DFT results

PET-MAD-S 1.6 (machine-learned potential) gives V2CSi [R-3m, no. 166] an enthalpy of formation of -0.53 eV atom⁻¹.
SevenNet-0+D3(BJ) (machine-learned potential) predicts that zirconium(IV) silicate [P2, no. 3] has an enthalpy of formation of -2.96 eV atom⁻¹. Measurements on ZrSiO4 (phase not stated) find a formation enthalpy of -2033.4 kJ/mol (298 K).